DFT results

We ran mBEEF on rock-salt InAs (Fm-3m) and found that its DOS within ~0.4 eV of E_F is 0.548 states/eV per atom.